Calculated properties

- SnMg2GeN4 (No. 82): hybrid DFT (HSE06) computed direct gap Eg^dir 2.96 eV
- OsBeSi (Fdd2): DFT (r2SCAN) computed direct gap Eg^dir 1.27 eV
- Na3BO4 (No. 14): hybrid DFT (HSE06) computed direct gap Eg^dir 5.20 eV, density ρ 2.44 g/cm^3, formation energy with respect to competing phases 66 meV per atom
- CuK4Cl5 (No. 63): hybrid DFT (HSE06) computed direct gap Eg^dir 4.10 eV
- SnGe2O6 (No. 136): hybrid DFT (HSE06) computed direct gap Eg^dir 3.16 eV, computed Eg (with SOC) 3.16 eV
- Be5SeS4 (No. 160): HSE06+D3 computed direct gap Eg^dir 5.36 eV, computed Eg (with SOC) 3.58 eV, density ρ 2.93 g/cm^3, formation energy with respect to competing phases 16 meV per atom
- Pa3BrO8 (C2/m): hybrid DFT (HSE06) computed direct gap Eg^dir 2.11 eV
- Be4W2H12C3O8F4 (No. 36): hybrid DFT (HSE06) computed direct gap Eg^dir 6.45 eV, computed Eg (with SOC) 6.39 eV